Simulation summary

According to r2SCAN+rVV10, the reaction MoOCl4 → MoOCl3* + Cl* (dissociative adsorption) on unpassivated Ru(0001) surface (1.01 nm² surface cell) (remark: not checked against measurements) has an E_rxn at the most stable site found (product vs. separated reactants) of -5.84 eV.